We ran r2SCAN meta-GGA on rhombohedral ordered In₀.₅Al₀.₅P₀.₂₅Sb₀.₇₅ (space group R3m) and found that its ρ is 4.732 g/cc, its mean nearest-neighbor separation is 2.615 Å, its unit cell dimension a is 4.386 Å, its lattice constant c is 42.95 Å and its mean Al-site bond distance (CN = 4) is 2.641 Å.

When tetragonal Ti-Ru-Al compound TiRu₄Al₃ (space group P4/mmm) is calculated with r2SCAN meta-GGA, the ρ is 8.166 g/cc, the mean nearest-neighbor separation is 2.594 Å, the unit cell dimension a is 4.246 Å, the lattice constant c is 6.012 Å and the mean Ti-site bond distance (CN = 8) is 2.615 Å.

We ran HSE06 hybrid DFT on tetragonal ordered Cd₀.₂₅Hg₀.₂₅Zn₀.₅Te (space group I4̄) and found that its ρ is 6.193 g/cc, its mean nearest-neighbor separation is 2.710 Å, its unit cell dimension a is 6.363 Å, its lattice constant c is 12.64 Å and its mean Te-site bond distance (CN = 4) is 2.752 Å.

When Sc2SnSe2S2 (space group Cm) is calculated with r2SCAN meta-GGA, the ρ is 4.094 g/cc, the mean nearest-neighbor separation is 2.627 Å, the unit cell dimension a is 15.10 Å, the lattice constant b is 3.854 Å, the lattice constant c is 6.577 Å and the β (conventional cell) is 114.1 deg.

When orthorhombic ordered Ta₀.₅Nb₀.₅BiO₅ (space group Amm2) is calculated with r2SCAN meta-GGA, the ρ is 5.594 g/cc, the mean nearest-neighbor separation is 1.920 Å, the unit cell dimension a is 7.226 Å, the lattice constant b is 7.224 Å, the lattice constant c is 9.687 Å and the mean Bi-site bond distance (CN = 5) is 2.042 Å.

We ran DFT (PBEsol) on monoclinic GaAg₂BTe₂Se₂ (space group C2) and found that its ρ is 6.155 g/cc, its mean nearest-neighbor separation is 2.316 Å, its unit cell dimension a is 8.442 Å, its lattice constant b is 10.73 Å, its lattice constant c is 5.830 Å and its β (conventional cell) is 133.5 deg.

When orthorhombic rubidium indium selenide RbInSe (space group Cmcm) is calculated with DFT (PBEsol), the ρ is 4.695 g/cc, the mean nearest-neighbor separation is 2.976 Å, the unit cell dimension a is 4.064 Å, the lattice constant b is 18.18 Å, the lattice constant c is 5.347 Å and the mean Rb-site bond distance (CN = 14) is 3.854 Å.

When CrMn2Ga (space group Fm-3m) (+2.4% biaxial strain in the (001) plane) is calculated with r2SCAN meta-GGA (remark: doubtful: the run may have ended in a false, metastable or unconverged electronic or spin state), the ρ is 6.249 g/cc, the mean nearest-neighbor separation is 2.714 Å, the smallest first-neighbour distance of gallium is 2.714 Å, the largest Ga–ligand distance in the first coordination shell is 2.714 Å and the lattice strain Δd/d0 of the (001) planes is -0.684 %.

We ran r2SCAN meta-GGA on SrMgPt2Al (space group I-4m2) and found that its ρ is 8.555 g/cc, its mean nearest-neighbor separation is 2.734 Å, its unit cell dimension a is 4.232 Å, its lattice constant c is 11.47 Å and its mean Sr-site bond distance (CN = 16) is 3.426 Å.

When Ag2Cu2Sn (space group I4mm) is calculated with r2SCAN meta-GGA, the ρ is 9.300 g/cc, the mean nearest-neighbor separation is 2.697 Å, the unit cell dimension a is 3.182 Å, the lattice constant c is 16.28 Å and the first-shell ⟨d⟩ at the Ag site is 2.912 Å.

We ran DFT (PBEsol) on monoclinic Ag₃NaCl₂I₂ (space group C2) and found that its ρ is 4.621 g/cc, its mean nearest-neighbor separation is 2.627 Å, its unit cell dimension a is 13.81 Å, its lattice constant b is 6.030 Å, its lattice constant c is 6.329 Å and its β (conventional cell) is 113.7 deg.

We ran r2SCAN meta-GGA on orthorhombic Ti-Ag-Au compound Ti₂Ag₅Au (space group Cmmm) and found that its ρ is 10.15 g/cc, its mean nearest-neighbor separation is 2.876 Å, its unit cell dimension a is 5.766 Å, its lattice constant b is 8.163 Å, its lattice constant c is 5.786 Å and its average distance d_avg from Au to the 12 nearest atoms is 2.891 Å.

When monoclinic Lu₃K₃Se₄S₂ (space group C2/m) is calculated with HSE06 hybrid DFT, the ρ is 5.148 g/cc, the mean nearest-neighbor separation is 2.894 Å, the unit cell dimension a is 7.008 Å, the lattice constant b is 12.15 Å, the lattice constant c is 7.743 Å and the β (conventional cell) is 90.12 deg.

We ran r2SCAN meta-GGA on monoclinic ordered Cs₁.₅Rb₀.₅AgP (space group Pm) and found that its ρ is 4.627 g/cc, its mean nearest-neighbor separation is 3.046 Å, its unit cell dimension a is 6.648 Å, its lattice constant b is 6.295 Å, its lattice constant c is 6.844 Å and its β (conventional cell) is 107.3 deg.

We ran r2SCAN meta-GGA on monoclinic beryllium zinc cadmium selenide BeZnCd₄Se₆ (space group Cm) and found that its ρ is 5.433 g/cc, its mean nearest-neighbor separation is 2.434 Å, its unit cell dimension a is 7.213 Å, its lattice constant b is 12.48 Å, its lattice constant c is 6.775 Å and its β (conventional cell) is 90.03 deg.

When orthorhombic Ta-Ru-Ir-Cu compound TaRuIrCu (space group Pmmm) is calculated with r2SCAN meta-GGA, the ρ is 15.70 g/cc, the mean nearest-neighbor separation is 2.669 Å, the unit cell dimension a is 3.600 Å, the lattice constant b is 3.941 Å, the lattice constant c is 4.009 Å and the mean Cu-site bond distance (CN = 12) is 2.725 Å.

When tetragonal Sr-Ag-La-In compound SrAgLaIn (space group P4mm) is calculated with r2SCAN meta-GGA, the ρ is 6.127 g/cc, the mean nearest-neighbor separation is 3.352 Å, the unit cell dimension a is 3.872 Å, the lattice constant c is 8.120 Å and the mean Ag-site bond distance (CN = 14) is 3.605 Å.

When orthorhombic silver titanium selenide Ag₂TiSe₃ (space group Imm2) is calculated with r2SCAN meta-GGA, the ρ is 5.336 g/cc, the mean nearest-neighbor separation is 2.465 Å, the unit cell dimension a is 4.182 Å, the lattice constant b is 12.27 Å, the lattice constant c is 6.072 Å and the mean Ti-site bond distance (CN = 4) is 2.417 Å.

When rhombohedral molybdenum(IV) selenide (space group R3̄m) is calculated with rVV10, the ρ is 6.695 g/cc, the mean nearest-neighbor separation is 2.588 Å, the unit cell dimension a is 3.333 Å, the lattice constant c is 19.64 Å and the mean Mo-site bond distance (CN = 6) is 2.588 Å. As measured, MoSe2 (2H, P63/mmc) has a density of 6.9 g/cm³.

We ran DFT (PBEsol) on cubic Mg-Cu-Sn compound Mg₂CuSn (space group F4̄3m) and found that its ρ is 5.056 g/cc, its mean nearest-neighbor separation is 2.909 Å, its unit cell dimension a is 6.719 Å and its mean Mg-site bond distance (CN = 8) is 2.909 Å.

We ran r2SCAN meta-GGA on cubic Nb-In-Sn compound Nb₆InSn (space group Pm3̄) (uniaxial strain ∥ [001]: +2%) and found that its ρ is 8.742 g/cc, its mean nearest-neighbor separation is 2.690 Å, its smallest first-neighbour distance of tin is 2.955 Å, its largest Sn–ligand distance in the first coordination shell is 2.987 Å and its mean lateral strain ε_lat is -0.707 %.

We ran r2SCAN+D3(BJ) on monoclinic ordered LaYTe₀.₅Se₁.₅At₂ (space group Cm) and found that its ρ is 6.032 g/cc, its mean nearest-neighbor separation is 3.042 Å, its unit cell dimension a is 22.91 Å, its lattice constant b is 4.781 Å, its lattice constant c is 8.410 Å and its β (conventional cell) is 97.21 deg.

We ran r2SCAN meta-GGA on cubic ordered RaZr₀.₅Ti₀.₅O₃ (space group Fm3̄m) and found that its ρ is 8.023 g/cc, its mean nearest-neighbor separation is 2.207 Å, its unit cell dimension a is 8.286 Å, its average distance d_avg from Ti to the 6 nearest atoms is 2.011 Å and its average distance d_avg from Zr to the 6 nearest atoms is 2.132 Å.

We ran r2SCAN meta-GGA on tetragonal MgAg₂SiTe₄ (space group I4̄2m) and found that its ρ is 5.160 g/cc, its mean nearest-neighbor separation is 2.637 Å, its unit cell dimension a is 6.293 Å, its lattice constant c is 12.65 Å and its mean Mg-site bond distance (CN = 4) is 2.846 Å.